Computed values

formula, symmetry, theory, v_L (polycrystal) [km/s], polycrystalline transverse sound velocity [km/s], θ_D^el [K]
VRh3, Pm-3m, PET-OMat-S (machine-learned potential), 6.412, 3.733, 515.0